| compound | symmetry | case | method | remark | result |
|---|---|---|---|---|---|
| Ta3TiC4 | I4/mmm | (100) surface, 4.4 Å film | GGA-PBEsol | - | γ_surf 2.05 J m⁻² |
| Zr6AlCrO2 | Amm2 | - | HSE12s | - | cell volume per atom 16.7 Å³ per atom |
| Sc2CoSiGe | C2/m | Hf substituting for Sc (6-fold site), 1 in 12 | HSE | - | DOS within ~0.4 eV of E_F 0.411 states/eV per atom |
| Fe₂AgS₃ | Cmce | point defect Zn_Ag, 1 in 4 | GGA-PBEsol | - | substitutional energy -0.63 eV |
| MgSn2O5 | Cmc21 | - | GGA-PBEsol | - | incompressibility 141 GPa |
| InGa₅P₄As₂ | Cm | - | HSE | - | computed electronic band gap 1.70 eV |
| CdZn₂S₂Te (112̄0) surface | P3m1 | 8.1 Å film | HSE | - | γ_surf 0.27 J m⁻² |
| MgYAl₄ | - | thin (100)-oriented layer, about 9 Å thick ({11-20} on the underlying hexagonal axes), with Zn for the outermost Mg | r²SCAN | - | work function φ 4.10 eV |
| Cs₂Te₃ | Immm | - | TASK | - | directionally averaged hole effective mass (harmonic mean) 1.542 m0 |
| YFBr2 | - | neutral Br vacancy in a sheet, 36-atom cell | AM05 | doubtful | ionization potential (IP) 3.54 eV |
| ordered SnGe₁.₅Si₀.₅N₄ | Imm2 | point defect Si_Ge⁰ (4-fold site), 28-atom cell, from the pure elements | GGA-PBEsol | - | formation energy -1.67 eV |
| InGa5AsSb5 | P3m1 | neutral Sb vacancy (site 5 of 5), 36-atom cell, from the pure elements | SCAN | doubtful: it includes the strain energy of another functional's geometry | formation energy 1.54 eV |
| Ir₆Al₂B | - | thin (111)-oriented layer, about 9 Å thick (on the ordered crystal's own axes) | r²SCAN | - | DOS within ~0.2 eV of E_F 0.832 states/eV per atom |
| La2Au2Ga | P4/mbm | - | r²SCAN+SOC | doubtful: it includes the strain energy of another functional's geometry | formation energy -0.82 eV atom⁻¹ |
| La₂PtAl₆Si₄ | R3̄m | - | PET-OMat-S (machine-learned potential) | - | lowest zone-center optical phonon frequency (negative if imaginary) 51.98 cm-1 |
| ordered Hf₀.₅Zr₀.₅SSe | Cm | 2D form, 2 layers | HSE06+D3 | - | average nearest-neighbor distance 2.579 Å; thickness t measured between outermost atomic centres 9.441 Å; average spacing between adjacent layers 6.196 Å |
| tetragonal rubidium hexaiodotellurate | - | point defect V_I⁰ (3-fold site), 36-atom cell | LDA | - | computed energy gap between occupied and unoccupied states 0.247 eV |
| ZrTi₂Pt₄Si₄ | Imm2 | - | HSE | - | cell volume per atom 15.5 Å³ per atom |
| BaAgCuS₂ | Cmme | - | BEEF-vdW | - | formation energy -0.99 eV atom⁻¹ |
| Li₄OBr₂ | I4/mmm | - | HSE | - | computed largest energy gap near the Fermi level 6.044 eV; computed energy gap between occupied and unoccupied states 6.044 eV |
| Ruddlesden–Popper Sr₃V₂O₇ | - | point defect As_O (site 2 of 3), 1 in 28 | HSE | doubtful: the cell isn't fully relaxed | substitutional energy 1.06 eV |
| TiSiC₂ (100) surface | P4̄m2 | 4.8 Å film | MACE-MPA-0 (machine-learned potential) | - | γ_surf 1.94 J m⁻² |
| Ni₂Cu₇ (101̄0) surface | P3̄1m | 7.5 Å film | LDA | doubtful: it includes the strain energy of another functional's geometry | γ_surf 2.39 J m⁻² |
| ordered HgSe₀.₇₅S₀.₂₅ | Pm | - | rev-vdW-DF2 | - | directionally averaged hole effective mass (harmonic mean) 0.614 m0; highest Gamma-point phonon wavenumber of the calculated cell 291.3 cm-1 |
| Mo₃VSe₄Te₄ | P3m1 | point defect S_Te (site 4 of 4), 25% S | rVV10 | doubtful: the moment doesn't fit the electron count, so bands are partly filled on this k-mesh | DOS within ~0.4 eV of E_F 0.247 states/eV per atom; spin polarization around the Fermi energy -14.55 %; net spin magnetic moment per cell 0.865 μB; maximum spin magnetic moment on a single atom 0.824 μB |
| osmium ditelluride (010) surface | Pnnm | 16.0 Å film | GGA-PBEsol | - | computed electronic band gap 0.00 eV |
| YNi6Ge6 | P6/mmm | (10-11) surface, 11.5 Å film | r²SCAN+rVV10 | - | computed electronic band gap 0.00 eV |
| Ba5Mg4In4 | P-1 | neutral Ba vacancy (4-fold site), 26-atom cell, from the pure elements | vdW-DF-cx | doubtful: it includes the strain energy of another functional's geometry | formation energy 1.78 eV |
| BeZnSn₂As₄ (100) surface | I4̄ | 5.7 Å film | LDA | - | computed electronic band gap 0.40 eV |
| RbTlS₅ | Cm | - | HSE | - | lattice constant a 11.02 Å; unit-cell parameter b 8.989 Å; lattice parameter c 4.690 Å |
| CaY2Ag6 | P6/mmm | - | r²SCAN | - | lattice constant a 8.197 Å; lattice parameter c 3.440 Å; theoretical density 7.176 g cm⁻³; average nearest-neighbor distance 2.888 Å; shortest interatomic contact 2.718 Å |
| Lu₂TlF₇ (100) surface | Cmmm | 13.7 Å film | HISS | - | computed electronic band gap 6.88 eV |